r²SCAN run on La3Zn (P4/mmm) finished: number of electrons in occupied 5d states per La atom = 2.4, centre of gravity of the occupied La 5d states with respect to the Fermi energy = -1.00 eV, number of electrons in occupied 4f states per La atom = 0.1, centre of gravity of the occupied La 4f states with respect to the Fermi energy = -0.67 eV, number of electrons in occupied 3d states per Zn atom = 9.9, centre of gravity of the occupied Zn 3d states with respect to the Fermi energy = -7.13 eV
r²SCAN run on lanthanum nickel arsenide (La2Ni8As) (Amm2) finished: number of electrons in occupied 5d states per La atom = 2.5, centre of gravity of the occupied La 5d states with respect to the Fermi energy = -2.82 eV, number of electrons in occupied 4f states per La atom = 0.2, centre of gravity of the occupied La 4f states with respect to the Fermi energy = -1.79 eV, number of electrons in occupied 3d states per Ni atom = 8.8, centre of gravity of the occupied Ni 3d states with respect to the Fermi energy = -1.84 eV